DFT results

* PrSiS3 (P21/c): HSE (remark: 4f levels left out) theoretical min. direct gap 3.26 eV, theoretical Eg (with SOC) 3.05 eV
* MgGa2O4 (P21/c): HSE theoretical E_gap 4.46 eV
* PtTe (R-3m), (0001) surface: r2SCAN+rVV10 surface energy γ 0.32 J/m2
* Co(H2PO2)Cl·H2O (Pbca): r²SCAN magnetization M 0.00 Bohr magnetons per atom